crystal  symmetry  case  method  surface formation energy [J/m²]
AlInSe3 (11-20) surface  #161  film thickness 6.6 Å  PET-OMat-S+D3(BJ) (machine-learned potential)  0.52
Hf4CN  Cmmm  (100) surface, 15.0 Å film  SevenNet-l3i5 (machine-learned potential)  1.48
Sn2AgCo (100) surface  #31  film thickness 5.8 Å  PBEsol  0.99
iridarsenite (IrAs2)  -  (001) surface plane, film thickness 8.5 Å  SevenNet-0 (machine-learned potential)  0.93